First-principles data

| Formula | Space group | Functional | Volume [Å³/atom] |
|---|---|---|---|
| Cu4InSn2Sb | Pmm2 | DFT-HSE06 | 18.7 |